Calculated properties

- V2NiCuO7 (Cc, monoclinic): MACE-MPA-0 (machine-learned potential) transverse speed of sound in a polycrystal 2.633 km/s, elastic Debye temperature 365.0 K